Computed values

| Crystal | Space group | Functional | Compression modulus [GPa] |
|---|---|---|---|
| monoclinic B12GeC2 | Cm | MACE-MPA-0 (machine-learned potential) | 202 |